| Formula | Space group | Theory | Theoretical least direct gap [eV] |
|---|---|---|---|
| monoclinic In2Ba7Se6F8 | C2/m | HSE06 | 2.17 |